formula	system	method	remark	lower limit of log10 of the uptake rate on W(110) over that on fluorinated Si3N4 (150 °C)	lower limit of log10 of the uptake rate on W(110) over that on fluorinated Si3N4 (250 °C)	lower limit of log10 of the uptake rate on W(110) over that on fluorinated Si3N4 (350 °C)	upper limit of log10 of the uptake rate on W(110) over that on fluorinated Si3N4 (150 °C)	upper limit of log10 of the uptake rate on W(110) over that on fluorinated Si3N4 (250 °C)	upper limit of log10 of the uptake rate on W(110) over that on fluorinated Si3N4 (350 °C)
bare W(110) versus amorphous Si3N4 with 4.3 F and 4.3 NH per nm²	initial uptake of tetrakis(dimethylamido)hafnium after the inhibitor aniline (100 Pa; a layer with a one-molecule gap in each cell wherever it stays), precursor supplied at 10 Pa	transition-state theory on rev-vdW-DF2//r2SCAN+rVV10 (no better than guessing on published processes)	this method missed its lab check on sticking probabilities; first steps on ideal surfaces, not a film's selectivity; one patch of a glass that a learned potential made; the limits are for a further step that takes 1 s or no time; the slab has a lower form; this approach missed its lab check on selectivity; uptake on W(110) may be too high	1.5	3.0	4.0	3.1	4.4	5.3